First-principles data

## PtMgAsO6 [#163]
r²SCAN results
Fermi-level density of states: 0.36 per eV per atom